Calculated properties

With B2GP-PLYP-D3(BJ)//ωB97X-D3(BJ), we obtain for the gas-phase dissociation ZrCl3(NEt2) → ZrCl3 + NEt2 (remark: not checked against measurements) a bond dissociation energy at 0 K of 4.05 eV.
Calculations on the gas-phase dissociation MoMeF5 → MoMeF4 + F with ωB97M-V//ωB97X-D3(BJ) (remark: not checked against measurements) yield a bond dissociation energy at 0 K of 3.11 eV.
With B2GP-PLYP-D3(BJ)//ωB97X-D3(BJ), we obtain for the gas-phase dissociation HfCl3(OEt) → HfCl2(OEt) + Cl (remark: not checked against measurements) a bond dissociation energy at 0 K of 5.33 eV.
Calculations on the gas-phase dissociation Ga(NCO)3 → Ga(NCO)2 + NCO with r2SCAN-D4//ωB97X-D3(BJ) (remark: not checked against measurements) yield a bond dissociation energy at 0 K of 4.01 eV.
Calculations on the unimolecular gas-phase decomposition of TaF$_{5}$(PH$_{3}$) to TaF$_{5}$ + PH$_{3}$ with r2SCAN-D4//ωB97X-D3(BJ) (remark: not checked against measurements) yield a bond dissociation energy at 0 K of 0.56 eV.
Calculations on homolytic cleavage of the Ga–Br bond in gaseous GaBr with ωB97M-V//ωB97X-D3(BJ) (remark: not checked against measurements) yield a bond dissociation energy at 0 K of 4.08 eV.
With r2SCAN-D4//ωB97X-D3(BJ), we obtain for the gas-phase dissociation RhCp(CO)2 → Rh(CO)2 + Cp (remark: not checked against measurements) a bond dissociation energy at 0 K of 3.73 eV.
Calculations on the gas-phase dissociation MoF5 → MoF4 + F with PBE0-D3(BJ)//ωB97X-D3(BJ) (remark: not checked against measurements) yield a bond dissociation energy at 0 K of 3.92 eV.